An unsupported (110) film with a thickness of 0.62 nm, made of Al2Sc (Fd-3m) (5 atomic layers, both faces Al-terminated) was studied in RPBE on rescaled r²SCAN geometries (remark: functionals differ widely on its moments), where its density of states at the Fermi level equals 0.825 states/(eV atom).
Within B3LYP-D4/C-PCM with no outer waters, the water-solvated [Fe(C2H4NO2)3] complex (distorted octahedral, sextet, ligand bound by 3 amine N and 3 carboxyl O; ligand, in any protonation state: glycinate) is found to have a N-H bond length of the most positive H of 1.023 Å, a zero-point energy of 553.3 kJ/mol and a coordination number of Fe of 6.
Within LAK on r²SCAN geometries, an O atom (bonded to 2 In, 1 Ga and 1 Zn; 3.25 Å from the defect) at an O vacancy with one H 3.4 Å away (charge -1; as H on metal; the missing O was bonded to 3 In and 1 Zn; the metals nearest to the vacant site are Ga at 1.6 Å, In at 1.7 Å, In at 2.4 Å, Zn at 3.0 Å and In at 3.6 Å) in amorphous oxide with a metal composition of In:Ga:Zn = 2:1:1 (remark: such values missed their lab check; a learned potential made the glass; metals trap two of the electrons, and in HSE06 such forms are almost never as stable as charge +1) is found to have a quadrupole coupling C_Q of ¹⁷O of -3.54 MHz.
Within optB86b-vdW on r²SCAN geometries, Cr migration by the interstitial mechanism in HfB2 (P6/mmm) is found to have a magnetic moment of Cr (in the lowest state) of 1.03 μB.
the reaction Ti(N(CH3)2)2Cl2* → Ti(N(CH3)2)Cl2* + N(CH3)2* on Si-terminated C54-TiSi2(111) precovered with 3.7 N(CH3)2 per nm² (1.36 nm² cell) was studied in harmonic transition-state theory on optB88-vdW//rev-vdW-DF2 (remark: the same calculation in rev-vdW-DF2 missed its lab check on clean surfaces' barriers; the barrier may be too high, as the path starts above the reactants' lowest state; the layer rearranges into a higher form than its reference, and a lower one may exist; may be too fast, as any rise to the separated fragments isn't counted), where its log10 of the forward rate constant in s⁻¹ (200 °C) equals -16.8, its log10 of the forward rate constant in s⁻¹ (300 °C) equals -12.3, its log10 of the forward rate constant in s⁻¹ (400 °C) equals -9.1 and its log10 of the reaction probability per collision from the gas (300 °C, if the layer doesn't block it) equals -24.2.
Within binary-encounter-Bethe (BEB) theory on G0W0 levels//ωB97X-D3(BJ), gaseous SiCl3(OMe) (name: trichloro(methoxy)silane) (remark: not checked against measurements) is found to have an electron-impact ionization rate coefficient (Maxwellian electrons, kT = 2 eV) of 2.1e-16 m³/s, an electron-impact ionization rate coefficient (Maxwellian electrons, kT = 3 eV) of 2.3e-15 m³/s, an electron-impact ionization rate coefficient (Maxwellian electrons, kT = 5 eV) of 1.8e-14 m³/s and an electron-impact ionization rate coefficient (Maxwellian electrons, kT = 10 eV) of 1.1e-13 m³/s.
Substitutional Si on the Al site neighboring interstitial N in wurtzite aluminium nitride (P6_3mc) (charge -1, spin 1/2, about C1 symmetry, nucleus: Al with 5 N at 1.92 to 2.08 Å, 2.94 Å from the atom with the most spin) was studied in DD-PBE0 on HSE06 geometries (remark: this charge is never the stable one; the isotropic part lacks core polarization), where its isotropic ²⁷Al hyperfine coupling a equals 27.8 MHz and its axial ²⁷Al hyperfine coupling b (A∥ = a + 2b) equals 1.37 MHz.
InAlP2 in the P-4m2 structure with 6.25% substitution of Al by Cd (6.8×10²⁰ cm⁻³) (ordered alloy, periodic array of neutral dopants, at the undoped r2SCAN lattice, no spin-orbit coupling) was studied in HSE06 on r²SCAN geometries (remark: this method missed its lab check), where its theoretical change in the band gap (undoped host with as many holes in jellium) equals -0.005 eV, its optical effective mass (undoped host with as many holes in jellium) equals 0.621 m_e and its unscreened plasma energy (undoped host with as many holes in jellium) equals 1.23 eV.
Substitutional B on the Ga site neighboring substitutional Ca on the Ga site in wurtzite gallium mononitride (P6_3mc) (net spin 2 μB at charge +1 and 1 μB at charge 0) was studied in HSE (remark: the same atoms are lower as another defect; such values missed their lab check), where its effective phonon energy (charge +1, along the +1/0 configuration coordinate) equals 30 meV, its relaxation energy (charge 0, from the geometry of charge +1) equals 0.63 eV, its Huang Rhys factor (charge 0, from the geometry of charge +1) equals 16, its effective phonon energy (charge 0, along the +1/0 configuration coordinate) equals 35 meV and its emission width at 0 K (electron capture at charge +1) equals 0.41 eV.
Within LAK on r²SCAN geometries, Mn-substituted β-Ga2O3 (C2/m, Mn on Ga sites, Mn/(Mn+Ga) = 8.33 at.%, 3.2×10²¹ cm⁻³) (periodic array of neutral dopants, site beside 6 O, at the undoped r2SCAN lattice, site symmetry m, no spin-orbit coupling) (remark: not checked against measurements; another form is close in energy, and other methods may prefer it) is found to have a magnetic moment per dopant of 4 μB, a magnetic moment on Mn of 3.70 μB and a magnetic moment on Mn's neighbors of 0.12 μB.
Within rev-vdW-DF2, the band of the Si-N stretch of NH2 bonded to Si (mixed with the motion of the slab's own bonds; rock of NH2 bonded to Si; 7 modes per cell) at the reacting site after the step N-MoF5* + NH3 → N-MoF4(NH2)* + HF (earlier: MoF6 binds at N-H and loses F as HF; one surface proton had also moved) on β-Si3N4(0001) with 6.0 NH2 and 6.0 NH per nm² (1.5 nm² cell) (remark: such values missed their lab check in r2SCAN+rVV10; the product may have lower forms) is found to have a harmonic wavenumber (intensity-weighted mean) of 853 cm-1.
A Zn atom (bonded to 5 O; to 4 O without the defect; 3.92 Å from the defect) at an O vacancy with one H 3.9 Å away (charge -1; as H on metal; the missing O was bonded to 1 In and 3 Zn; the metals nearest to the vacant site are In at 1.7 Å, Zn at 1.8 Å, In at 2.4 Å, In at 2.5 Å and Zn at 3.2 Å) in amorphous In-Zn oxide (In:Zn = 1:2) was studied in HSE06 on r²SCAN geometries (remark: such values missed their lab check; a learned potential made the glass; it may ionize in a larger cell; metals trap two of the electrons, and in HSE06 such forms are almost never as stable as charge +1; includes a lasting rearrangement of the glass), where its quadrupole coupling C_Q of ⁶⁷Zn equals 22.6 MHz.
The reaction H* + H* → H2(g) (recombinative desorption) at two bonded surface atoms (Ga-H and P-H) on GaAs (110) surface, otherwise clean (1.35 nm² cell) was studied in transition-state theory on HSE06-D3(BJ)//r²SCAN+rVV10 (remark: r2SCAN+rVV10 missed its lab check on barriers; a higher saddle may lie on the way), where its log10 of the rate constant of crossing the barrier in s⁻¹ (400 °C) equals 0.6, its log10 of the rate constant of crossing the barrier in s⁻¹ (550 °C) equals 2.9 and its log10 of the rate constant of crossing the barrier in s⁻¹ (700 °C) equals 4.5.
Within GGA-PBEsol, perovskite SrTiO3 with 6 Sr replaced by Ca and 6 Ti by Hf in a supercell of 8 formula units (one quasi-random cell, stress-free, space group P1, pseudocubic axes a ≤ b ≤ c) (remark: not checked against measurements) is found to have a lattice constant a of 3.950 Å, a lattice constant b of 3.956 Å, a lattice constant c of 3.983 Å and a volume per formula unit of 62.23 Å³.
Within PBEsol ΔSCF on r²SCAN+rVV10 geometries, an O atom (in C3H7O; bonded to C, and to 3 Mo of the surface) of reacted Ti(OiPr)4 (split into C9H21O3Ti (on Mo and O) and C3H7O (on Mo)) on Mo(110), with half a layer of O in threefold hollows (2×1) (coverage 0.55 per nm²) (remark: not checked against measurements; other products may be lower) is found to have a core-level O 1s binding-energy shift (relative to O bonded to C and Ti in gaseous Ti(OiPr)4, after adding the adsorbate-free surface's work function) of 0.76 eV.
Within HSE, substitutional Cr on the Ga site in 3C-gallium monophosphide (charge 0, spin 3/2, about C3v symmetry, nucleus: Ga with 4 P at 2.35 to 2.36 Å, 3.81 Å from the atom with the most spin, mean of 3 alike) (remark: the isotropic part lacks core polarization) is found to have a principal ⁶⁹Ga hyperfine value (smallest in size) of 10.4 MHz, a principal ⁶⁹Ga hyperfine value (middle in size) of 10.8 MHz and a principal ⁶⁹Ga hyperfine value (largest in size) of 11.3 MHz.